Simulation summary

r2SCAN+D3(BJ) gives a gallium-on-carbon substitution (Ga_C) in trigonal C2 Cs2 Pd1 (P-3m1, no. 164) (1 out of 12) (remark: doubtful: it includes the strain energy of another functional's geometry) a substitution energy of 2.85 eV.

MACE-MPA-0 (machine-learned potential) gives an oxygen-on-nitrogen substitution (O_N) (site 2 of 4) in triclinic C1 N7 Zr8 (P-1, no. 2) (1 out of 14) a substitution energy of -1.67 eV.

PET-OMAD-S (machine-learned potential) gives an aluminum-on-gallium substitution (Al_Ga) in trigonal Ga1 In3 N4 (P3m1, no. 156) (1 out of 4) a substitution energy of -1.56 eV.

PBE gives a tin-on-antimony substitution (Sn_Sb) in tetragonal Ga3 S4 Sb1 (I4/mmm, no. 139) (1 out of 4) a substitution energy of -0.53 eV.

PET-OMAD-S (machine-learned potential) gives Au substituting for Tl in Zr3Tl (Pm-3n) (1 in 8) a substitution energy of -0.99 eV.

PET-OMat-S (machine-learned potential) gives B substituting for C (5-fold site) in HfC (P63mc) (1 in 16) a substitution energy of 1.89 eV.

PET-OMat-S (machine-learned potential) predicts that a silicon-on-aluminum substitution (Si_Al) (5-fold site) in tetragonal Al4 Ba1 (I4/mmm, no. 139) (+1.5% biaxial strain in the (001) plane, 1/20 doping) has a substitution energy of -0.01 eV.

SevenNet-0 (machine-learned potential) gives a tin-on-germanium substitution (Sn_Ge) in tetragonal Ge1 Si1 W1 (I4mm, no. 107) (1 out of 9) a substitution energy of 1.03 eV.

LDA predicts that a carbon-on-nitrogen substitution (C_N) (next to 5 Sc and 1 Y) in tetragonal N3 Sc2 Y1 (I4/mmm, no. 139) (1 out of 15) has a substitution energy of 4.46 eV.

PBE+D3 gives an aluminum-on-zinc substitution (Al_Zn) (site 1 of 4) in monoclinic Mg1 O3 Zn2 (Cm, no. 8) (1 out of 12) (remark: doubtful: it includes the strain energy of another functional's geometry) a substitution energy of -2.53 eV.

PBE+D3(BJ) gives an indium-on-niobium substitution (In_Nb) in trigonal Nb1 S2 Se2 W1 (P3m1, no. 156) (1 out of 4) a substitution energy of 3.80 eV.

PBEsol gives a selenium-on-carbon substitution (Se_C) in rhombohedral C1 N1 Ta1 Ti1 (R3m, no. 160) (1 out of 7) a substitution energy of 3.19 eV.

PBE predicts that As substituting for S (site 2 of 3) in α-Al2S3 (P61) (1 in 18) has a substitution energy of 2.55 eV.

PBEsol gives a tellurium-on-iodine substitution (Te_I) in iodargyrite (silver(I) iodide) (1 out of 18) a substitution energy of 1.35 eV.

MACE-MPA-0 (machine-learned potential) predicts that Si substituting for P in zinc-blende BP (F-43m) (1 in 27) has a substitution energy of 1.33 eV.

PBEsol gives a carbon-on-nitrogen substitution (C_N) (site 3 of 4) in alpha-trisilicon tetranitride (1 out of 16) (remark: doubtful: it includes the strain energy of another functional's geometry) a substitution energy of 3.94 eV.

PET-OMat-S (machine-learned potential) gives a nitrogen-on-carbon substitution (N_C) (site 1 of 2) in monoclinic C2 Ge1 Si3 (P21, no. 4) (1 out of 8) a substitution energy of 0.09 eV.

PBE+D3(BJ) gives a bismuth-on-selenium substitution (Bi_Se) (site 2 of 6) in trigonal Nb1 S1 Se3 Ta1 (P3m1, no. 156) (1 out of 18) a substitution energy of 1.51 eV.

PET-OMat-S (machine-learned potential) predicts that Bi substituting for Zr in ZrO2 (Ccce) (under +2% of biaxial strain in the (110) plane, 1 in 8) (remark: doubtful) has a substitution energy of 7.91 eV.

LDA gives a nitrogen-on-sulfur substitution (N_S) (next to 3 Mo) in trigonal Mo1 S2 Te2 W1 (P3m1, no. 156) (1 out of 8) (remark: doubtful: it includes the strain energy of another functional's geometry) a substitution energy of 1.12 eV.

PBEsol gives an oxygen-on-nitrogen substitution (O_N) (next to 1 Al and 3 In) in rhombohedral Al1 In1 N2 (R3m, no. 160) (1 out of 14) a substitution energy of -2.11 eV.

PET-OMat-S (machine-learned potential) predicts that Al substituting for Si (site 2 of 4) in SiGe (Cm) (1 in 16) has a substitution energy of 0.24 eV.

PBE predicts that Cl substituting for S (site 1 of 4) in 8H-ZnS (P63mc) (1 in 24) has a substitution energy of 1.57 eV.

MACE-MPA-0 (machine-learned potential) predicts that Gd substituting for Y in C14 YOs2 (P63/mmc) (1 in 12) has a substitution energy of 0.14 eV.